DFT results

Cs2B12H12 (Fm-3), electrons
functional: r2SCAN with spin–orbit coupling
Seebeck coefficient at 600 K (doping 1e+18 per cm³): -509 μV/K
Seebeck coefficient at 600 K (doping 1e+19 per cm³): -313 μV/K
Seebeck coefficient at 600 K (doping 1e+20 per cm³): -135 μV/K